Ga2Al3N2As3 in Cm by MACE-MPA-0+D3(BJ) (machine-learned potential) (remark: doubtful: it relaxed to a cell whose proportions differ from the given one's by over 8%) => shear modulus (Hill average) 36.11 GPa, Young's modulus (Hill average) 95.59 GPa
IrNiSi4 in R-3m by DFT (PBEsol) => volume 14.2 Å³/atom
Zr5C2N3 in C2/m, +1.5% uniaxial strain along [100] by r2SCAN meta-GGA => lattice constant a 10.54 Å, lattice constant b 4.618 Å, lattice constant c 7.376 Å, density 6.887 g/cm³, mean distance to the nearest neighbour 2.300 Å, shortest distance from Zr to its first shell of neighbours 2.288 Å
monoclinic CsFe2O18P6 in Cm, No. 8 by PBE+U => volume 15.8 Å³/atom
orthorhombic Ag3Ni3Sn2 in Pmm2, No. 25 by MACE-MPA-0 (machine-learned potential) => shear modulus (Hill average) 26.25 GPa, Young's modulus (Hill average) 72.20 GPa
orthorhombic F7Fe2Na in Cmmm, No. 65 by PBE+U => largest spin moment on one atom 4.410 μB
monoclinic Mo2S7SeW2 in Cm, No. 8, -1% uniaxial strain parallel to [001] by PBE+D3(BJ) => energy relative to the unstrained cell 1.332 meV/atom, uniaxial stress, positive in tension -2.277 GPa
monoclinic BaSb2 in P2_1/m, No. 11 by DFT-LDA => volume 33.2 Å³/atom
W2Mo2STe7, sheet by DFT-LDA (remark: doubtful) => work function 4.68 eV
monoclinic Al5N6Sc in C2/m, No. 12, +2% uniaxial strain parallel to [010] by DFT (PBEsol) => static dielectric constant 25.8
orthorhombic CrCsO8W2 in Pccm, No. 49 by r2SCAN meta-GGA => magnetic moment 0.25 μB/atom
Hf3MoNb2N6 in P-3m1 by TPSS => calculated band gap 0.00 eV